Calculated properties

| Formula | Case | Theory | Remark | Gallium-71 quadrupolar coupling C_Q [MHz] | Quadrupolar asymmetry parameter ηQ |
|---|---|---|---|---|---|
| a-InGaZnO4 (low density, 4.75 g/cc) | Ga atom (bonded to 4 O; 3.10 Å from the defect) at interstitial H (charge +1; as a hydroxyl; nearest metals Ga at 2.2 Å, Zn at 2.3 Å, Zn at 2.4 Å, In at 3.1 Å and Ga at 3.1 Å) | r²SCAN | such values missed their lab check; a learned potential made the glass; includes a lasting rearrangement of the glass; the sign means little, as η is near 1 | 14.5 | 0.95 |